First-principles data

clean AlN(10-10), reaction Ga(CH3)3(g) → Ga(CH3)2* + CH3* (dissociative adsorption; Ga(CH3)2 goes to the N atom and CH3 to the Al atom) at two top atoms that face each other across a trough (bare Al and bare N), 1.23 nm² cell / RPBE//r²SCAN+rVV10 (remark: not checked against measurements) / energy of the product relative to the separated reactants -1.16 eV
Ni(C<sub>2</sub>H<sub>5</sub>)Cl* → NiCl* + C<sub>2</sub>H<sub>5</sub>* on Al-terminated NiAl(100) / rev-vdW-DF2 (remark: this method puts whole depositions too far uphill) / reaction energy relative to isolated adsorbed species, without coadsorbate interactions -0.16 eV
a-TiO<sub>2</sub>, reaction Ti-O + HBr → Ti-Br + H-O of one molecule with one Ti-O bond, lowest found in a search over such bonds / PBE0-D3(BJ) on r²SCAN+rVV10 geometries (remark: the same calculation in r2SCAN+rVV10 missed its lab check on reaction energies; a learned potential made the glass; the search is unsure in glasses with a metal; the attacked bond doesn't fully break) / reaction energy relative to the gas-phase molecule and the pristine glass (negative = exothermic) -0.62 eV
the reaction NHN* → NH* + N* on Pt(111) / optB88-vdW//rev-vdW-DF2 (remark: not checked against measurements) / reaction energy relative to isolated adsorbed species, without coadsorbate interactions -0.59 eV
*N<sub>2</sub>O → *N<sub>2</sub> + *O on Ir(111) predosed with oxygen to 9.7 atoms nm⁻², 1.03 nm² cell / rev-vdW-DF2 (remark: not checked against measurements; the search may have missed a lower arrangement of the layer) / reaction energy relative to isolated adsorbed species, without coadsorbate interactions -1.01 eV
elementary step CHCHCHCC* → C<sub>2</sub>H<sub>2</sub>* + CHCC* on HfN(100) with mixed Hf/N termination / RPBE//rev-vdW-DF2 (remark: not checked against measurements) / reaction energy relative to isolated adsorbed species, without coadsorbate interactions 0.85 eV
a-Ga<sub>2</sub>O<sub>3</sub>, reaction Ga-O + HF → Ga-F + H-O of one molecule with one Ga-O bond, at one 1.84 Å bond picked for a low transition state, with the attacked Ga bonded to 4 O, and the leaving O to 3 Ga at angles of 94° and 118° to the bond / r²SCAN+rVV10 (remark: this method missed its lab check on reaction energies; a learned potential made the glass; other bonds change too; the search is unsure in glasses with a metal; the attacked bond doesn't fully break) / reaction energy relative to the gas-phase molecule and the pristine glass (negative = exothermic) -1.00 eV
the reaction SiBr2Cl* → SiBr2* + Cl* on Si-terminated HfSi(210) (axes b < c < a) / optB88-vdW//rev-vdW-DF2 (remark: not checked against measurements) / reaction energy relative to isolated adsorbed species, without coadsorbate interactions -0.40 eV
reaction TiCpCl3* + SiH3* → TiCpCl2* + SiH3Cl* on Si/Ti-terminated Ti5Si3(0001) / optB88-vdW//rev-vdW-DF2 (remark: this method puts whole depositions too far uphill; the program warned about an electronic state; an adsorbate's ring lies on the surface, and has nearly left its metal) / reaction energy relative to isolated adsorbed species, without coadsorbate interactions -0.89 eV
the reaction CH3OH* → CH3* + OH* on Mo/Si-terminated tetragonal MoSi2(110) / r²SCAN+rVV10//rev-vdW-DF2 (remark: not checked against measurements) / reaction energy relative to isolated adsorbed species, without coadsorbate interactions -0.79 eV
the reaction AlI3* + CuI* → AlI4* + Cu* on Al/Cu-terminated η2-CuAl(001) (axes b < c < a) / optB88-vdW//rev-vdW-DF2 (remark: this method puts whole depositions too far uphill) / reaction energy relative to isolated adsorbed species, without coadsorbate interactions 0.34 eV
the reaction SiH3CH3* → SiH2CH3* + H* on Si-terminated C54-TiSi2(111) precovered with 8.8 Si per nm², 1.36 nm² cell / rev-vdW-DF2 (remark: not checked against measurements) / reaction energy relative to isolated adsorbed species, without coadsorbate interactions -0.61 eV
PH* → H* + P* on Cu(111) / r²SCAN+rVV10//rev-vdW-DF2 (remark: not checked against measurements) / reaction energy relative to isolated adsorbed species, without coadsorbate interactions -0.11 eV
the reaction HI* → H* + I* on Ru(0001) precovered with 2.0 CH2CHCHCH2 per nm², 1.02 nm² cell / r²SCAN+rVV10//rev-vdW-DF2 (remark: not checked against measurements) / reaction energy relative to isolated adsorbed species, without coadsorbate interactions -2.62 eV
α-cristobalite SiO<sub>2</sub>(101) surface with a single-silanol density of 4.9 nm⁻², reaction O-Zr(NMe2)3* + O → O-Zr(NMe2)2(NMeCH2)* + OH (hydrogen abstraction by a radical; following O-H* + Zr(NMe2)4 → O-Zr(NMe2)3* + HNMe2; the grafted Zr is bonded to one O and one OH of the surface), 1.63 nm² cell / ωB97M-V//r²SCAN+rVV10 (remark: not checked against measurements; the starting surface has a lower form) / overall reaction energy at the best site found, separated reactants to separated products -0.63 eV
elementary step cyclo[C(CHCH<sub>2</sub>)CHCHCHCH]* → cyclo[C(CHCH)CHCHCHCH]* + H* on the Al/Ru-terminated RuAl(110) surface / rev-vdW-DF2 (remark: not checked against measurements) / reaction energy relative to isolated adsorbed species, without coadsorbate interactions -0.21 eV
otherwise H-passivated Si(001)-2×1 surface, reaction Si2Cl6(g) → SiCl3* + SiCl3* (dissociative adsorption) at neighbouring atoms of two dimers in one row (bare Si and bare Si), 2.36 nm² cell / r²SCAN+rVV10 (remark: not checked against measurements) / energy of the product relative to the separated reactants -2.98 eV
reaction Zr(MeCp)2* → Zr(MeCp)* + (MeCp)* on Si-terminated ZrSi2(021) (axes c < a < b) / RPBE//rev-vdW-DF2 (remark: this method puts whole depositions too far uphill) / reaction energy relative to isolated adsorbed species, without coadsorbate interactions -0.30 eV
a-Hf<sub>2</sub>Si<sub>2</sub>O<sub>5</sub>N<sub>2</sub>, reaction Hf-O + HCl → Hf-Cl + H-O of one molecule with one Hf-O bond, at one 2.04 Å bond picked for a low transition state, with the attacked Hf bonded to 2 N and 3 O, and the leaving O to 3 Hf at angles of 100° and 143° to the bond / rev-vdW-DF2 on r²SCAN+rVV10 geometries (remark: the same calculation in r2SCAN+rVV10 missed its lab check on reaction energies; a learned potential made the glass; the search is unsure in glasses with a metal; the molecule splits at another bond first; the attacked bond doesn't fully break) / reaction energy relative to the gas-phase molecule and the pristine glass (negative = exothermic) -1.02 eV
CH<sub>2</sub>CHCH<sub>2</sub>(a) → CH<sub>2</sub>CHCH(a) + H(a) on CoSi<sub>2</sub>(110)-Co/Si / optB88-vdW//rev-vdW-DF2 (remark: not checked against measurements) / reaction energy relative to isolated adsorbed species, without coadsorbate interactions -0.17 eV
a-InGaZnO<sub>4</sub>, reaction In-O + HCl → In-Cl + H-O of one molecule with one In-O bond, at one 2.09 Å bond picked for a low transition state and for a low product, with the attacked In bonded to 5 O, and the leaving O to 1 Zn and 2 In at angles of 93° and 132° to the bond / r²SCAN on r²SCAN+rVV10 geometries (remark: the same calculation in r2SCAN+rVV10 missed its lab check on reaction energies; a learned potential made the glass; other bonds change too; the search is unsure in glasses with a metal; the molecule falls apart with no barrier; includes a lasting rearrangement of the glass) / reaction energy relative to the gas-phase molecule and the pristine glass (negative = exothermic) -0.24 eV
OH-covered wurtzite ZnO(0001) with 5.6 bridging OH groups per nm², reaction OH* + N2H4 → NHNH2* + H2O (surface group's replacement), 1.08 nm² cell / HSE06-D3(BJ)//r²SCAN+rVV10 (remark: not checked against measurements; the polar slab has an unscreened field; the product isn't quite the equation's) / overall reaction energy, from separated reactants to separated products -0.30 eV / energy of the adsorbed products relative to the separated reactants, before desorption -1.43 eV / product desorption energy 1.12 eV
a-GeS<sub>2</sub>, reaction S-S + HBr → S-Br + H-S of one molecule with one S-S bond, at one 2.06 Å bond picked for a low product, with the attacked S bonded to 1 S and 1 Ge, and the leaving S to 1 S and 1 Ge at an angle of 114° to the bond / PBE0-D3(BJ) on r²SCAN+rVV10 geometries (remark: the same calculation in r2SCAN+rVV10 missed its lab check on reaction energies; a learned potential made the glass) / reaction energy relative to the gas-phase molecule and the pristine glass (negative = exothermic) -0.72 eV
β-Si<sub>3</sub>N<sub>4</sub>(0001) with 6.0 × 10^14 cm⁻² NH<sub>2</sub> and 6.0 × 10^14 cm⁻² NH, etch step (*N)2(*NH)SiF + HF(g) → (*N)2SiF2···*NH2 (HF adding across the Si-N back bond (to *NH), with a neighbouring group of the surface as the proton's relay), 1.50 nm² cell / ωB97M-V//r²SCAN+rVV10 (remark: not checked against measurements; other bonds change too) / E(product) − E(separated reactants) 0.21 eV